{"formula": "Te4As3PSe2", "sg": "Cm", "xc": "rVV10", "mean distance from the Se site to its 6 nearest neighbours [Å]": 2.904}
{"formula": "Ca4GeSe6Sn", "sg": "C2/m, No. 12", "xc": "HSE06", "mean distance from the Se site to its 6 nearest neighbours [Å]": 2.961}